Simulation summary

Ge on Al's site next to interstitial O in α-Al2O3 (R-3c) (in its lowest form at each charge) was studied in hybrid DFT (HSE06) (remark: not checked against measurements), where its E$_{f}$(strained) − E$_{f}$(unstrained) for q = -3 at E$_{F}$ = E$_{VBM}$, hydrostatic ΔV/V$_{0}$ = -1.5% equals 600 meV, its E$_{f}$(strained) − E$_{f}$(unstrained) for q = -3 at E$_{F}$ = E$_{VBM}$, hydrostatic ΔV/V$_{0}$ = +1.5% equals -595 meV, its E$_{form}$(ε$_{biax}$ = -2%) − E$_{form}$(ε$_{biax}$ = 0), (001) plane, q = -3, E$_{F}$ = E$_{V}$ equals 1208 meV, its E$_{form}$(ε$_{biax}$ = +2%) − E$_{form}$(ε$_{biax}$ = 0), (001) plane, q = -3, E$_{F}$ = E$_{V}$ equals -1866 meV, its change in defect formation energy at -1% strain under uniaxial stress along [100] for charge state -3, most favorable orientation, Fermi level at the VBM equals 175 meV and its change in defect formation energy at +1% strain under uniaxial stress along [100] for charge state -3, most favorable orientation, Fermi level at the VBM equals -372 meV. Within r2SCAN ΔSCF on r2SCAN+rVV10 geometries, an O atom (bonded to S, and to 2 Mo of the surface; one of 2 alike) of intact adsorbed SO2 on clean Mo(110) (adsorbed at an areal density of 0.89/nm²) (remark: not checked against measurements; at best metastable, as a reacted form is lower) is found to have an O 1s BE shift (after adding the work function of the surface without adsorbates, reference: O attached to S in SO$_{2}$ vapor) of -4.24 eV, an O 1s BE shift, initial-state part (adsorbate-free surface WF added, reference: O bonded to S in gas-phase SO$_{2}$) of 0.00 eV and an electronic relaxation part of the work-function-corrected oxygen 1s XPS shift vs. O attached to S in SO$_{2}$ vapour (Φ of the adsorbate-free surface added) of -4.24 eV. the reaction Al(CH3)2Cl* + RuCl4* → Al(CH3)2Cl2* + RuCl3* on Al/Ru-terminated RuAl(110) was studied in RPBE//rev-vdW-DF2 (remark: this method puts whole depositions too far uphill; a bond is so stretched that an adsorbate may be little more than its pieces), where its reaction energy at infinite separation of the adsorbed species equals 0.85 eV. A Zn atom (bonded to 4 O; 3.14 Å from the defect) at an O vacancy holding one H (charge +1; as H on metal; the missing O was bonded to 4 Zn; nearest metals Zn at 1.9 Å, Zn at 1.9 Å, Zn at 2.4 Å, Zn at 3.1 Å and Zn at 3.2 Å) in amorphous In-Zn oxide (In:Zn = 1:2) was studied in LAK on r2SCAN geometries (remark: such values missed their lab check; a learned potential made the glass), where its ⁶⁷Zn NMR quadrupolar coupling parameter C_Q equals 20.0 MHz. C on O's site next to Sr on Zr's site in monoclinic ZrO2 (P21/c) (charge +2, on the O site with 3 Zr at 2.05 to 2.16 Å) was studied in DFT (r2SCAN), where its net Bader charge of one oxygen atom located 1.7 Å from the centre of the defect equals -1.32 e, its net Bader charge of one oxygen atom located 2.3 Å from the centre of the defect equals -1.31 e, its net Bader charge of one oxygen atom located 2.4 Å from the centre of the defect equals -1.35 e, its net Bader charge of one oxygen atom located 2.7 Å from the centre of the defect equals -1.31 e, its net Bader charge of one oxygen atom located 2.9 Å from the centre of the defect equals -1.36 e and its net Bader charge of one oxygen atom located 3.0 Å from the centre of the defect equals -1.32 e. The band of the O-H stretch of hydrogen-bonded OH bonded to Si (the higher in wavenumber of 2 such; one mode per cell) at the reacting site before the step Ge-O-H* + Hf(NMe2)4 → Ge-O-Hf(NMe2)3* + HNMe2 (earlier: GeCl4 binds at O-H and loses Cl as HCl, then H2O replaces the grafted group's Cl with OH, releasing HCl (three times)) on hydroxylated (101) face of α-cristobalite SiO$_{2}$ with 4.9 OH nm⁻² present as single silanols (computational cell 1.6 nm² in area) was studied in DFT (PBEsol) (remark: not checked against measurements), where its infrared band strength per cell for out-of-plane polarisation equals 320 km/mol. Within DFT (r2SCAN), a Si dangling bond (backed by three Si, a centre of the Pb family) with added F near the interface of SiO2 on Si(001) (model 2) (1.1 Å into the Si from interface 1) (remark: one site in one model; the site was built around H, so may be tight; a lower structure may be missing; not checked against measurements) is found to have a binding energy with respect to atomic F (positive = exothermic binding), q = 0 → 0 of 5.59 eV, a fluorine binding energy referenced to the free atom for a Fermi level at the silicon valence band edge (positive when bound) of 5.59 eV, an energy gained on binding a free fluorine atom when the Fermi level lies at silicon mid-gap of 5.59 eV and a BE relative to gas-phase atomic F (E$_{C}$ − E$_{F}$ = 0 in Si, positive = favorable binding) of 5.56 eV. Within rev-vdW-DF2 with HSE06 band edges, hydrogen in an interstitial position in MgZnSe$_{2}$ (No. 115) (ordered alloy, elemental reference states for all atomic chemical potentials) (remark: a lower state may be missing; not checked against measurements) is found to have a formation energy with the Fermi level at midgap of 1.19 eV and a thermodynamically stable charge state at E$_{F}$ = E$_{VBM}$ + E$_{g}$/2 of 1 e. The vacancy-nitrogen pair (V$_{\mathrm{As}}$–N$_{\mathrm{As}}$) in ZB gallium arsenide (spin magnetic moments of 1 and 0 μB in charge states 0 and -1, respectively, metastable in charge state 0) was studied in DFT (r2SCAN) (remark: one charge is never the lowest (negative U); this method missed its lab check), where its (0/-1) CTL above the VBM equals 0.49 eV and its (0/-1) CTL below the CBM equals 0.47 eV. Boron in an interstitial position in wurtzite beryllium oxide (No. 186) (defect charge of +3) was studied in hybrid DFT (HSE06), where its d(B–O) to the closest O atom equals 1.48 Å, its B–O stretching force constant for the nearest O atom equals 11.5 eV/Å², its interatomic distance r_B–O (2nd nearest O) equals 1.48 Å, its k$_{stretch}$(B–O) for the 2nd closest O atom to B equals 10.8 eV/Å², its d(B–O) for the 3rd nearest O atom equals 1.51 Å and its k$_{stretch}$(B–O) for the 3rd nearest O equals 7.0 eV/Å². gaseous Zr(OOH)F3 was studied in ωB97X-D3(BJ), where its dipole moment μ equals 2.40 D. (Zn, Si)-codoped w-AlN with Zn on 16.7% and Si on 16.7% of cation sites ((0001) thin film, in-plane biaxial strain -2%, one Al$_{32}$Zn$_{8}$Si$_{8}$N$_{48}$ quasirandom supercell, homogeneous ferroelectric switching along the path through the planar h-BN-like configuration) was studied in DFT (r2SCAN) (remark: not checked against measurements), where its energy barrier to polarisation reversal, ΔE$_{b}$ equals 626.3 meV per formula unit, its ΔE(reversed − initial), same dopant site occupancy equals 0.3 meV per formula unit and its P$_{s}$ along c (ΔP/2) equals 146.9 μC/cm². Within HSE06 on r2SCAN geometries, C_i at the C core of the Frank partial (vacancy type) in silicon carbide (No. 186) (4H polytype, b = 1/4[0001], u = ⟨11-20⟩, stacking-fault plane (0001), lowest-energy core model found, linear defect density 1 per 12.3 Å) (remark: the same calculation in r2SCAN missed its lab check in Si; the core shifts or is rebuilt, so it depends on the defects' spacing; may include the metastable core's own relaxation) is found to have a binding energy to the dislocation (positive = attractive) at a Fermi level 0.74 eV above the VBM of 4.66 eV and a binding energy to the dislocation (positive = attractive) at a Fermi level 2.27 eV above the VBM of 5.03 eV. An O atom (bonded to 4 In; 2.98 Å from the defect) at an O vacancy holding one H (charge +1; as H on metal; the missing O was bonded to 2 In and 2 Ga; nearest metals Ga at 1.9 Å, In at 2.1 Å, In at 2.3 Å, Ga at 2.5 Å and Ga at 3.7 Å) in amorphous In-Ga-O with In:Ga = 1:2 was studied in LAK on r2SCAN geometries (remark: such values missed their lab check; a learned potential made the glass; the structure isn't a minimum in HSE06), where its C_Q (e²qQ/h) of ¹⁷O equals -2.80 MHz. gallium antimonide (No. 216) (compression ∥ [100], all other σ$_{ij}$ = 0) was studied in DFT (r2SCAN), where its strain perpendicular to both the compression axis and [010] at 12% axial shortening equals 4.4 %, its strain perpendicular to both the compression axis and [010] at 14% axial shortening equals 5.4 %, its strain perpendicular to both the compression axis and [010] at 16% axial shortening equals 6.3 %, its strain perpendicular to both the compression axis and [010] at 18% axial shortening equals 7.3 % and its strain perpendicular to both the compression axis and [010] at 20% axial shortening equals 8.3 %. The hydrogen-nitrogen pair (H$_{\mathrm{i}}$–N$_{\mathrm{O}}$) in rutile germania (No. 136) (charge +1, Cs symmetry, local vibrational mode: the 3rd highest of 3, a bend or wag of H across its bond to O) was studied in DFT (r2SCAN), where its proportion of the vibrational mode's kinetic energy localised on the hydrogen of the defect equals 0.86, its fractional contribution to the kinetic energy of the mode from one oxygen atom located 0.99 Å from the defect hydrogen equals 0.08 and its vibration angle of the defect's H atom with respect to the c-axis equals 0 °. Silicon-site vanadium in zincblende SiGe (No. 216) (an ordered alloy, charge -1, spin 1, about Td symmetry, nucleus: V with 4 Ge at 2.47 Å, part of the defect and with the most spin) was studied in DD-PBE0 on HSE06 geometries, where its atomic spin population (Voronoi partitioning) equals 2.154 electrons. A freestanding 2.95-nm-thick (001)-oriented thin film of niobium arsenide (No. 109) (thickness: 20 atomic layers, termination: asymmetric (Nb on top), top-side adsorbate: ordered H at 8.3 atoms/nm², temperature: 300 K, transport axis: in-plane <100> with the higher conductance) was studied in RPBE on rescaled r2SCAN geometries (remark: not checked against measurements; functionals differ widely on its moments), where its Sharvin conductance per unit width with E$_{F}$ shifted by -0.2 eV equals 13.3 G₀/nm, its Sharvin conductance per unit width with E$_{F}$ shifted by -0.1 eV equals 12.8 G₀/nm, its Sharvin conductance per unit width with E$_{F}$ shifted by +0.1 eV equals 5.88 G₀/nm and its Sharvin conductance per unit width with E$_{F}$ shifted by +0.2 eV equals 5.01 G₀/nm. Within DD-RSH-CAM + a hydrogenic model with r2SCAN's band mass, magnesium in an interstitial position in Bi$_{3}$SbTe$_{6}$ (No. 166) (ordered phase of the alloy) (remark: a lower state may be missing; spin-orbit coupling matters here, and is left out; this method missed its lab check) is found to have a (+2/+1) CTL above the VBM of 0.56 eV, a (+2/+1) CTL below the CBM of 0.00 eV, a (+1/0) CTL above the VBM of 0.56 eV and a (+1/0) CTL below the CBM of 0.00 eV. Within r2SCAN+rVV10//rev-vdW-DF2, the step Si$_{2}$H$_{6}$* + F* → SiH$_{3}$SiH$_{2}$* + HF* on Rh(111) with a preadsorbed F coverage of 9.9 nm⁻² (slab area 1.01 × 10⁻¹⁴ cm² per cell) (remark: not checked against measurements; it may split as it lands; an adsorbed state may be short-lived; the slab's lower magnetic state isn't used) is found to have a reaction energy at infinite separation of the adsorbed species of -1.69 eV. Within rev-vdW-DF2, TaI$_{5}$* → TaI$_{4}$* + I* on the Al-terminated Al$_{3}$Ta(110) surface with 3.6 CH$_{3}$CH(CH$_{2}$)CH$_{3}$/nm² preadsorbed (slab area 1.4 × 10⁻¹⁴ cm² per cell) (remark: this method missed its lab check on clean surfaces' barriers; the layer rearranges into a higher form than its reference, and a lower one may exist; it binds differently on the clean surface) is found to have a ΔE$_{TS}$ relative to the clean surface (gas-phase reference for both) of 2.06 eV. Within r2SCAN+rVV10 on rescaled PBEsol geometries, cobalt(40$\bar{4}$1) (No. 194) (unreconstructed stepped surface, (10$\bar{1}$0) terraces with closely spaced top two planes, edge termination second lowest in PBEsol energy, with 6-fold coordinated Co as its least coordinated atom) (remark: not checked against measurements) is found to have a work function φ of 4.58 eV. When Co (hcp, P63/mmc) is measured, the work function is 5 eV. Within TASK on r2SCAN geometries, GaAlAs2 (P-4m2) with Mg on 3.12% of the Ga sites (3.4×10²⁰ cm⁻³) (ordered alloy, periodic array of neutral dopants, at the undoped r2SCAN lattice, no spin-orbit coupling) (remark: the same calculation in HSE06 missed its lab check) is found to have a computed energy gap change of the dopant-free host with an equal number of holes in a homogeneous neutralizing background of 0.007 eV, an optical effective mass m*$_{opt}$ of the dopant-free host with as many holes and a uniform neutralizing background of 0.465 mₑ and an unscreened plasma energy of the undoped host at the same hole concentration with a jellium background of 1.01 eV. Within PBEsol on r2SCAN geometries, silicon-site iridium in cobalt disilicide (No. 225) (remark: not checked against measurements) is found to have a dissolution energy of Ir with elemental bulk Ir and Si as reference states of 1.01 eV.